formula	symmetry	system	functional	remark	result
a-In–Ga–Zn–O with cation ratio In:Ga:Zn = 4:2:3	-	O atom (bonded to 1 In and 2 Ga at 1.86 to 2.18 Å), quenched structure 3, no defects	r²SCAN with semicore states	such values missed their lab check; a learned potential made the glass	nuclear quadrupole coupling constant C_Q of ¹⁷O 4.92 MHz
CH₃N(C)CH(ads) → CH₃NC(ads) + CH(ads) on Co(0001)	-	-	harmonic transition-state theory on rev-vdW-DF2	this method missed its lab check on barriers	log10(k_f/s⁻¹) at 200 °C 9.1; log10(k_f/s⁻¹) at 300 °C 9.9; log10(k_f/s⁻¹) at 400 °C 10.4; log10 k_b (s⁻¹ per site, unit coverages) at 300 °C 3.0
bare (101)-oriented anatase TiO₂ substrate	-	ordered monolayer of the phosphonic acid C11H25O4P (R-PO(OH)2 → RPO3H* + H*, R = 11-hydroxyundecyl, H* on a surface anion)	rev-vdW-DF2	not checked against measurements; a small difference, which magnifies errors; at one density or more, protons moved, so the layer isn't quite the equation's product	energy change per molecule added on taking the packing density from 3.45 to 5.17 per nm² (negative if energy is released) -2.5 eV
a-InGaZnO₄ cooled at a rate of 270 × 10¹² K/s	-	O atom (bonded to 2 In and 1 Ga at 1.83 to 2.30 Å), quenched structure 4, no defects	r²SCAN with semicore states	such values missed their lab check; a learned potential made the glass	nuclear quadrupole coupling constant C_Q of ¹⁷O 5.39 MHz
gaseous AlHI2	-	at 10 Pa with 100 Pa N₂ as the bath gas	unimolecular rate theory on r²SCAN-D4//PBE0-D3(BJ)	the same calculation in ωB97M-V missed its lab check on main-group rates	log10(total rate constant/s⁻¹) for single-step unimolecular thermal decomposition at 100 °C -19.0; log10(total rate constant/s⁻¹) for single-step unimolecular thermal decomposition at 200 °C -12.6; log10(total rate constant/s⁻¹) for single-step unimolecular thermal decomposition at 300 °C -8.5; log10(total rate constant/s⁻¹) for single-step unimolecular thermal decomposition at 400 °C -5.7; temperature at which the total single-step unimolecular decomposition rate constant reaches 0.01 s⁻¹ 605 °C
an isolated pair of neutral He and Sn atoms	-	lowest electronic state found, head-on collision, by centre-of-mass energy	scalar-relativistic LDA	not checked against measurements	apsis of the collision at 1000 eV 0.2829 Å; apsis of the collision at 3000 eV 0.1605 Å
reaction Al(CH3CH(CH2)CH3)(acac)* → Al(CH3CH(CH2)CH3)* + acac* on Al-terminated RuAl(100)	-	acac: acetylacetonate	harmonic transition-state theory on RPBE//rev-vdW-DF2	DFT didn't follow the whole path	log10(k_f/s⁻¹) at 200 °C -3.8; log10(k_f/s⁻¹) at 300 °C -0.5; log10(k_f/s⁻¹) at 400 °C 1.8; log10 k_b (s⁻¹ per site, unit coverages) at 300 °C 12.6
zincblende AlAs	F4̄3m, no. 216	tungsten-on-aluminum substitution (WAl), charge state +1, 2 unpaired electrons, free-carrier scattering neglected, defect concentration 1 × 10²⁰ cm⁻³	HSE06 (partly with r²SCAN force constants) + T-matrix and Boltzmann transport	the same calculation in r2SCAN missed its lab check on dopants that give free carriers; the defect's scattering is probably a little low; leaves out scattering by the defect's spin or reorientation	LTC at 300 K with the defect modelled solely by changes in interatomic force constants 66.9 W/m·K